Simulation summary

Formula, Symmetry, Case, Theory, Remark, Substitution energy [eV]
monoclinic SrRh2As2, P21/c, "Y_Sr, 1/8 substitution", r2SCAN+D3(BJ), doubtful: it includes the strain energy of another functional's geometry, 0.26
orthorhombic ScPtGe, Pnma, "Pd_Pt, 1/8 substitution", BEEF-vdW, doubtful: it includes the strain energy of another functional's geometry, 0.45